Computed values

Calculations on a Re$_\text{In}$ center in corundum-type In$_{2}$S$_{3}$ (1 out of 12) with BLYP (remark: doubtful: it includes the strain energy of another functional's geometry) yield a substitution energy E$_{sub}$ of 1.07 eV.

With DFT (r2SCAN), we obtain for a neutral Pd$_\text{Ga}$ center in SrPdZnGa [R3m] (32-atom supercell, referenced to the pure elements) a defect formation enthalpy ΔH$_{f}$ of -0.11 eV.

Calculations on the (110) surface of Rh3PtAl4 [P4/mmm] (8.3 Å film) with PET-MAD-S 1.6 (machine-learned potential) yield an E$_{surf}$ of 1.71 J/m^2.

With DFT (r2SCAN), we obtain for the (11$\bar{2}$0) surface of C40 NbSi$_{2}$ (4.0 Å slab) an E$_{surf}$ of 2.10 J/m^2.

Calculations on Ga substituting for Hg (next to 3 S and 1 Se) in Hg3S2Se [Cm] (1 in 18) with DFT (r2SCAN) yield a unit-cell parameter a of 7.368 angstrom, a unit cell dimension b of 12.78 angstrom, a lattice constant c of 6.888 angstrom, an average distance from the dopant site to its 4 nearest neighbors of 2.357 angstrom and a per-atom volume change ΔV/V$_{0}$ of -0.601 %.

With HSE12, we obtain for a Pb$_\text{Mg}$ center in ordered Mg$_{0.5}$Zn$_{0.5}$Ag [Fm$\bar{3}$m] (1 out of 8) an average DOS within approximately ±0.4 eV of the Fermi level of 0.205 states/eV per atom.

Calculations on ScHI$_{2}$ [Cmcm] with DFT (LDA) (remark: doubtful) yield an effective mass of electrons of 1.08 m₀.

With PET-OMat-S (machine-learned potential), we obtain for a neutral Ni interstitial in Sc4RhNi2 [R-3m] (28-atom cell, from the pure elements) a defect formation enthalpy ΔH$_{f}$ of -1.00 eV.

With DFT (r2SCAN), we obtain for a Ni$_\text{Ge}$ center in Mn$_{2}$Ge [P6$_{3}$/mmc] (1 out of 12) a unit-cell parameter a of 4.268 angstrom, a lattice constant c of 5.324 angstrom, an average distance from the dopant site to its 11 nearest neighbors of 2.664 angstrom and a per-atom volume change ΔV/V$_{0}$ of 2.109 %.

Calculations on the (100) surface of Pd$_{2}$PtSn$_{2}$ [Cmc2$_{1}$] (6.5 Å slab) with DFT (LDA) (remark: doubtful: it includes the strain energy of another functional's geometry) yield an E$_{surf}$ of 1.50 J/m^2.

With DFT-PBEsol, we obtain for a thin film exposing the (110) face of Zr$_{2}$FeIn (roughly 9 angstroms thick, using the ordered phase's crystallographic axes, outermost indium atoms replaced by aluminum) an electron work function of 4.04 eV.

Calculations on the (100) surface of In4GaAs5 [I-4] (14.2 Å film) with PBEsol+D3 (remark: doubtful: it includes the strain energy of another functional's geometry) yield an E$_{surf}$ of 0.95 J/m^2.

With DFT-PBEsol, we obtain for the (100) surface of ZrCo2As2 [P4/nmm] (5.9 Å film) an E$_{surf}$ of 1.37 J/m^2.

Calculations on the (010) surface of MnAlSi [Pnma] (9.1 Å film) with SCAN+rVV10 (remark: doubtful: the run may have ended in a false, metastable or unconverged electronic or spin state) yield a magnetization M of 0.44 μB per atom.

With DFT-PBEsol, we obtain for the (001) surface of Pt$_{3}$S$_{2}$Se$_{2}$Te$_{2}$ [C2/m] (17.4 Å slab) an electron work function of 5.09 eV.

Calculations on Gd substituting for Ag in α′-Ag3In [Pm-3m] (1 in 24) with DFT-PBEsol yield a unit-cell parameter a of 4.176 angstrom, an average distance from the dopant site to its 12 nearest neighbors of 3.043 angstrom and a per-atom volume change ΔV/V$_{0}$ of 2.742 %.